With PBEsol, we obtain for InCuSn (space group F-43m) a density of states within about 0.2 eV of the Fermi energy of 0.367 states/eV per atom, an average Fermi velocity of 11.53 10⁵ m/s, a G_H of 25.11 GPa, an E_VRH of 67.56 GPa, an elastic tensor component C11 of 113.1 GPa and an elastic tensor component C12 of 52.55 GPa. Calculations on BaZnGa2Al (space group I-4m2) (+2% uniaxial strain along [001]) with HSE06 yield a density of states within about 0.2 eV of the Fermi energy of 0.262 states/eV per atom, an energy relative to the unstrained structure of 1.910 meV/atom and a uniaxial stress (+ tensile, − compressive) of 1.351 GPa. With PBEsol, we obtain for ZnNb₂B₆ (space group P6/mmm) a density of states within about 0.2 eV of the Fermi energy of 0.189 states/eV per atom, a G_H of 179.8 GPa, an E_VRH of 439.0 GPa, an elastic tensor component C11 of 555.0 GPa, an elastic tensor component C12 of 138.1 GPa and an elastic tensor component C13 of 137.9 GPa. Calculations on TaNi2Al (space group Fm-3m) (+1% biaxial strain in the (001) plane) with PBEsol yield a density of states within about 0.2 eV of the Fermi energy of 0.585 states/eV per atom, an average Fermi velocity of 3.553 10⁵ m/s, an energy relative to the unstrained structure of 1.194 meV/atom and a mean in-plane normal stress in the tension-positive convention of 1.575 GPa. Calculations on Ti₅Ir (space group P4/mmm) with r2SCAN yield a density of states within about 0.2 eV of the Fermi energy of 1.135 states/eV per atom, a Drude ħω_p (rms average over x, y and z) of 4.233 eV, a basal-plane Drude plasma energy ħω_p of 4.895 eV, a Drude plasma frequency for light polarized along c of 2.412 eV, a bulk resistivity × MFP, directional mean of 8.854 10⁻¹⁶ Ω m² and a resistivity–mean free path product in the basal plane of 6.650 10⁻¹⁶ Ω m². With rev-vdW-DF2, we obtain for Sc₃AsS₂ (space group P-3m1) a density of states within about 0.2 eV of the Fermi energy of 0.448 states/eV per atom. With PBEsol, we obtain for Ta₂V₄CN₂ (space group C2) a density of states within about 0.2 eV of the Fermi energy of 0.462 states/eV per atom, a G_H of 149.0 GPa, an E_VRH of 380.0 GPa, a Poisson's ratio (Voigt–Reuss–Hill average) of 0.275, a polycrystalline longitudinal sound velocity of 6.979 km s⁻¹ and an isotropic aggregate V_S of 3.889 km s⁻¹. Calculations on Sn₃Pb₃Si₂ (space group P3m1) ((0001) in-plane biaxial strain of -0.5%) with WC yield a density of states within about 0.2 eV of the Fermi energy of 0.239 states/eV per atom.